Simulation summary

[r²SCAN] monoclinic Al4Mo (Cm, monoclinic), Cd_{Mo} defect (10-fold site), site fraction 1/6: density of states within about 0.4 eV of the Fermi energy = 0.282 states/eV per atom
[OFR2] Mg3Pd2AuGa3 (P-62m), In substituting for Mg, 1 in 9 (remark: doubtful): density of states within about 0.4 eV of the Fermi energy = 0.293 states/eV per atom
[N12] monoclinic Hf4N7Zr3 (C2/m, monoclinic), neutral Va_{Hf} defect (site 2 of 2), 42-atom host supercell: density of states within about 0.4 eV of the Fermi energy = 0.287 states/eV per atom
[PBEsol] monoclinic AgAuCo2Sn4 (C2/m, monoclinic): density of states within about 0.4 eV of the Fermi energy = 0.616 states/eV per atom, Voigt–Reuss–Hill shear modulus = 44.02 GPa, VRH Young's modulus = 116.7 GPa, maximum zone-centre phonon frequency ω_max of the modelled cell = 231.2 cm⁻¹, polycrystalline Poisson's ratio ν (Hill average) = 0.326, polycrystalline longitudinal elastic wave velocity vl = 4.167 km s⁻¹
[PBEsol] monoclinic Al4Pt7Sn (Cm, monoclinic), near pair: density of states within about 0.4 eV of the Fermi energy = 0.323 states/eV per atom, binding energy Eb of the defect pair (negative for attraction) = 0.891 eV
[PBEsol] CeU3B3C5 (Pmm2): density of states within about 0.4 eV of the Fermi energy = 0.983 states/eV per atom
[r²SCAN+D3(BJ)] orthorhombic Au3Pd (Pmm2, orthorhombic), neutral Va_{Pd} defect, 32-atom host supercell: density of states within about 0.4 eV of the Fermi energy = 0.325 states/eV per atom
[LDA] cubic FeMnSi2 (Fm-3m, cubic), In_{Si} defect, site fraction 1/16: density of states within about 0.4 eV of the Fermi energy = 0.804 states/eV per atom
[PBEsol] cubic Sc7Y (Fm-3m, cubic), neutral Va_{Y} defect, 32-atom host supercell: density of states within about 0.4 eV of the Fermi energy = 1.852 states/eV per atom
[r²SCAN+SOC] monoclinic C5MoTa2Zr2 (C2/m, monoclinic), neutral C_{i} defect, 30-atom host supercell: density of states within about 0.4 eV of the Fermi energy = 0.309 states/eV per atom
[PBEsol] trigonal Al2N6Ti5V3 (P3m1, trigonal), Mn_{V} defect (site 1 of 3), 11.1% Mn-doped: density of states within about 0.4 eV of the Fermi energy = 0.481 states/eV per atom, spin polarisation near the Fermi level = 4.10 %, net magnetic moment of the simulation cell (spin only) = 3.966 μB, maximum site-projected spin moment = 2.934 μB
[r²SCAN] TiTaAl4 (Cmcm): density of states within about 0.4 eV of the Fermi energy = 0.404 states/eV per atom
[PBEsol] karelianite (vanadium sesquioxide), Hf_{V} defect, site fraction 1/16: density of states within about 0.4 eV of the Fermi energy = 0.555 states/eV per atom, spin polarisation near the Fermi level = 26.84 %, net magnetic moment of the simulation cell (spin only) = 16.09 μB, maximum site-projected spin moment = 1.042 μB
[LDA] cubic IrPtSi (F-43m, cubic): density of states within about 0.4 eV of the Fermi energy = 0.297 states/eV per atom
[PBEsol] triclinic Ag2BiF8Sr (P-1, triclinic), neutral Va_{Ag} defect, 36-atom host supercell (remark: doubtful: the average over energy may be far from the value at the Fermi level itself, and can even change the other way): density of states within about 0.4 eV of the Fermi energy = 0.406 states/eV per atom
[r²SCAN] rhombohedral Ba8O22V7 (R-3m, rhombohedral) (remark: doubtful: the run may have ended in a false, metastable or unconverged electronic or spin state): density of states within about 0.4 eV of the Fermi energy = 0.193 states/eV per atom, spin polarisation near the Fermi level = 87.40 %
[PBEsol] CoNi2Cu (P4/mmm): density of states within about 0.4 eV of the Fermi energy = 0.985 states/eV per atom, spin polarisation near the Fermi level = -54.37 %, maximum site-projected spin moment = 1.699 μB
[r²SCAN+SOC] tetragonal NbSi8W3 (P4/mmm, tetragonal), Sb_{Si} defect (site 4 of 4), site fraction 1/32: density of states within about 0.4 eV of the Fermi energy = 0.181 states/eV per atom
[MS-PBEl] Fe2P-type palladium silicide, Mn_{Si} defect (site 1 of 2), 11.1% Mn-doped: density of states within about 0.4 eV of the Fermi energy = 0.292 states/eV per atom, spin polarisation near the Fermi level = 5.58 %, net magnetic moment of the simulation cell (spin only) = 4.693 μB, maximum site-projected spin moment = 4.140 μB
[HISS+SOC] monoclinic AgGe2PdPt4 (Cm, monoclinic): density of states within about 0.4 eV of the Fermi energy = 0.258 states/eV per atom
[PBEsol] tetragonal IrV, Ga_{Ir} defect, 6.25% Ga-doped: density of states within about 0.4 eV of the Fermi energy = 0.966 states/eV per atom
[r²SCAN] tetragonal CHf3N2Nb (I4mm, tetragonal), Ti_{Hf} defect (4-fold site), site fraction 1/15: density of states within about 0.4 eV of the Fermi energy = 0.412 states/eV per atom
[HSE06] Ti12ZnGa3 (P4/mmm): density of states within about 0.4 eV of the Fermi energy = 0.780 states/eV per atom
[r²SCAN] Pt4NiAlCo4 (Cmmm): density of states within about 0.4 eV of the Fermi energy = 0.707 states/eV per atom, spin polarisation near the Fermi level = -57.71 %, Voigt–Reuss–Hill shear modulus = 94.84 GPa, VRH Young's modulus = 246.8 GPa, maximum site-projected spin moment = 2.200 μB, polycrystalline Poisson's ratio ν (Hill average) = 0.301